First-principles data

## amorphous SiO2 surface with an OH density of 4.1 nm⁻², reaction O-H* + AlMe2(OiPr) → O-AlMe(OiPr)* + CH4 (AlMe2(OiPr) = isopropoxodimethylaluminium) at a full inhibitor layer of (dimethylamino)trimethylsilane (bound by SiMe3(NMe2) + H* → SiC3H9* + C2H7N; 2.8 per nm²), less one molecule per cell,, 1.45 nm² cell, gas at 10 Pa
transition-state theory on ωB97M-V//r²SCAN+rVV10 results
remark: not checked against measurements; an unconfirmed saddle; one patch of a glass that a learned potential made; the slab has a lower form; with estimated vibrations
log10 of the rate constant of the reaction from the adsorbed state in s⁻¹ (250 °C): 5.7

## amorphous Si3N4 with 4.3 NH2 and 4.3 NH per nm², reaction RuO4 → RuO4* (in which the surface's Si-N bond parts) at a full inhibitor layer of octylphosphonic acid (bound by OctPO3H2 + NH2* → PC8H18O3* + NH3; 4.3 per nm²), less one molecule per cell,, 1.16 nm² cell, gas at 10 Pa
transition-state theory on HSE06-D3(BJ)//r²SCAN+rVV10 results
remark: not checked against measurements; a structure isn't fully relaxed; from a constrained structure, not a true saddle; its edge-sharing tetrahedra may be unusually reactive; its electronic state is in doubt; one patch of a glass that a learned potential made; other bonds change too; the reference layer relaxed to a lower form; the slab has a lower form; with estimated vibrations
log10 of the rate constant of the reaction from the adsorbed state in s⁻¹ (250 °C): -38.8

## amorphous HfO2 surface with an OH density of 6.7 nm⁻², reaction O-[C6H15Si]* + HfCp(NMe2)3 → O-Hf(C5H5)(NMe2)2* + [C6H15Si]NMe2 (HfCp(NMe2)3 = (cyclopentadienyl)tris(dimethylamido)hafnium) at a full inhibitor layer of butyl(dimethylamino)dimethylsilane (bound by SiMe2(nBu)(NMe2) + H* → SiC6H15* + C2H7N; 2.5 per nm²), less one molecule per cell,, 1.19 nm² cell, gas at 10 Pa
transition-state theory on ωB97M-V//r²SCAN+rVV10 results
remark: not checked against measurements; from a constrained structure, not a true saddle; one patch of a glass that a learned potential made; with estimated vibrations
log10 of the rate constant of the reaction from the adsorbed state in s⁻¹ (250 °C): -25.0

## pristine Ru(0001), reaction Ru(tmm)(CO)3 → Ru(tmm)(CO)3* (between the inhibitors; Ru(tmm)(CO)3 = tricarbonyl(trimethylenemethane)ruthenium) at a full inhibitor layer of isopropanol (bound by iPrOH → C3H7O* + ½ H2; 3.8 per nm²), 1.57 nm² cell, gas at 10 Pa
transition-state theory on rev-vdW-DF2//r²SCAN+rVV10 results
remark: not checked against measurements; from a constrained structure, not a true saddle; the top may be a constrained point on the way into the layer; with estimated vibrations
log10 of the rate constant of the reaction from the adsorbed state in s⁻¹ (250 °C): -0.2